Simulation summary

SevenNet-l3i5 (machine-learned potential) run on (100) FeAlF5 surface [Immm], film thickness 3.6 Å finished: surface energy = 0.4 J/m2
DFT-PBE run on (010) CSi2 surface [C2/m], film thickness 6.5 Å finished: surface energy = 1.4 J/m2
SevenNet-l3i5 (machine-learned potential) run on Mn2IrCoGe2 [P-6m2], (11-20) surface, 4.1 Å film finished: surface energy = 1.5 J/m2
DFT-PBE run on (010) ordered Ta0.5Nb0.5Ga3 surface [C2/m], film thickness 3.8 Å finished: surface energy = 1.5 J/m2
MEAM (force field) run on (100) Cr3Fe2 surface [C2/m], film thickness 11.4 Å finished: surface energy = 2.3 J/m2
DFT-PBE run on PtSnS [P213], (001) surface, 12.2 Å film (remark: doubtful: it includes the strain energy of another functional's geometry) finished: surface energy = 0.9 J/m2
Stillinger-Weber (force field) run on Zn2SSe [P3m1], (11-20) surface, 9.9 Å film finished: surface energy = 1.0 J/m2
MACE-MPA-0 (machine-learned potential) run on (110) ordered Hf0.5Zr0.5O2 surface [I41/a], film thickness 3.6 Å finished: surface energy = 0.8 J/m2
DFT (r2SCAN) run on (100) Ge3Si2C surface [Imm2], film thickness 7.3 Å finished: surface energy = 1.2 J/m2
revPBE run on wurtzite AlAs [P63mc], (10-10) surface, 7.0 Å film (remark: doubtful: it includes the strain energy of another functional's geometry) finished: surface energy = 0.6 J/m2
PET-OMAD-S (machine-learned potential) run on (110) sphalerite-type CdTe surface, film thickness 11.5 Å finished: surface energy = 0.3 J/m2
optB88-vdW run on (110) NbMo surface [I41/amd], film thickness 9.0 Å (remark: doubtful: it includes the strain energy of another functional's geometry) finished: surface energy = 2.6 J/m2
DFT-PBE run on (110) InAl2N3 surface [Cmc21], film thickness 9.8 Å finished: surface energy = 1.8 J/m2
DFT (LDA) run on cubic K3Sb [Fm-3m], (110) surface, 8.7 Å film finished: surface energy = 0.4 J/m2
DFT-PBE run on (010) RhSi surface [P21/c], film thickness 6.9 Å finished: surface energy = 1.7 J/m2
MACE-MPA-0 (machine-learned potential) run on (11-20) ferroelectric LiTaO3 surface [R3c], film thickness 10.4 Å finished: surface energy = 1.2 J/m2